Computed values

With DFT-LDA, we obtain for the (100) face of Al₂GaP₂Sb (space group I-4m2, #119) (10.0 Å thick film) a calculated min. direct gap of 0.855 eV. Calculations on the (100) face of AlGa₂NP₂ (space group I-4m2, #119) (3.6 Å thick film) with hybrid DFT (HSE06) yield a surface energy γ of 0.61 J/m². Calculations on the (11-20) face of GaCs₃F₆ (space group R-3, #148) (13.4 Å thick film) with DFT (PBEsol) yield an E_vac − E_VBM of 6.80 eV. With r2SCAN+D3(BJ), we obtain for the (010) face of InAg₂Mg₈ (space group Imm2, #44) (7.1 Å thick film) an average DOS within approximately ±0.2 eV of the Fermi level of 0.317 states/eV per atom. Calculations on AlGaPd (space group I4mm, #107) with hybrid DFT (HSE06) yield an average DOS within approximately ±0.4 eV of the Fermi level of 0.199 states/eV per atom. Calculations on Hf substituting for Ti (next to 6 Ge, 4 Si, 2 Ti and 2 W) in Ti3WGe4Si4 (space group P2) (1 in 6) with DFT (r2SCAN) yield an average DOS within approximately ±0.4 eV of the Fermi level of 0.350 states/eV per atom. With r2SCAN+D3(BJ), we obtain for neutral gallium on the arsenic site in ordered In₀.₇₅Ga₀.₂₅P₀.₇₅As₀.₂₅ (space group Amm2, #38) (32-atom supercell) (remark: doubtful: the moment doesn't fit the electron count, so bands are partly filled on this k-mesh) a total magnetic moment per cell of 0.778 μ_B and a max. atomic spin moment m_s of 0.106 μ_B. Calculations on a magnesium-on-lithium substitution in TaSr₃LiO₆ (space group R-3c, #167) (substituted fraction x = 1/4) with HSEsol yield a calculated largest eigenvalue gap in the neighborhood of the Fermi level of 5.196 eV and a calculated occupied-unoccupied gap of 0.000 eV. Calculations on an antimony-on-bismuth substitution in NbBiBa₂O₆ (space group C2/m, #12) (substituted fraction x = 1/4) with hybrid DFT (HSE06) (remark: doubtful: it includes the strain energy of another functional's geometry) yield a substitution energy E_sub of -0.41 eV. Calculations on the (100) face of TaLa₂N₃O (space group Immm, #71) (7.9 Å thick film) with DFT (r2SCAN) yield an EA of 1.64 eV. Calculations on Sn₂Pt₂NbSc (space group Pmn2₁, #31) with PET-OMat-S+D3(BJ) (machine-learned potential) yield a frequency of the lowest Γ-point optical mode (negative values denote imaginary frequencies) of 68.03 1/cm. With DFT (r2SCAN), we obtain for a lead-on-molybdenum substitution in AlPd₆Mo (space group P4/mmm, #123) (substituted fraction x = 1/4) an average DOS within approximately ±0.4 eV of the Fermi level of 0.503 states/eV per atom, a spin polarization near the Fermi level of 28.96 %, a total magnetic moment per cell of 3.236 μ_B and a max. atomic spin moment m_s of 1.216 μ_B. With PET-OMat-S (machine-learned potential), we obtain for neutral titanium on the aluminum site (next to 8 Al, 1 Ti and 3 W) in Al₆WTi (space group C2/m, #12) (relative to the pure elements, supercell of 24 atoms) an E_f of 0.54 eV. Calculations on neutral interstitial oxygen in In₂Ti₆N (space group P-3m1, #164) (relative to the pure elements, supercell of 27 atoms) with SOGGA (remark: doubtful: it includes the strain energy of another functional's geometry) yield an E_f of -3.76 eV. Calculations on SnPd₂Sc₂ (space group P4/mbm, #127) with DFT (PBEsol) yield a ΔE_f of -0.91 eV/atom. With WC, we obtain for the (11-20) face of GaInNAs (space group P3m1, #156) (7.5 Å thick film) an E_vac − E_VBM of 5.09 eV.